Computed values

Rb3KCu2P2 (space group Pm), neutral P vacancy (8-fold site), 32-atom cell / HSE / calculated widest band gap in the vicinity of the Fermi level: 0.853 eV / total spin magnetic moment of the cell: 1 μB / maximum local spin moment: 0.022 μB
ScS (space group P6_3/mmc), (11-20) surface plane, 3.6 Å thick film / PET-MAD-S 1.6 (machine-learned potential) / E_surf: 1.11 J/m²
Ba2MgAu3Zn4 (space group P-4m2) / r²SCAN / a: 4.473 Å / c: 11.52 Å
CuWO4 (space group P2_1/c), niobium on the tungsten site, 1 out of 4 / HSEsol (remark: not the ground state) / calculated widest band gap in the vicinity of the Fermi level: 0.656 eV / calculated HOMO-LUMO energy gap ΔE_HL: 0.656 eV / total spin magnetic moment of the cell: 5 μB / maximum local spin moment: 1.067 μB; vs experiment: undoped CuWO4 (P-1): band gap 2.3 eV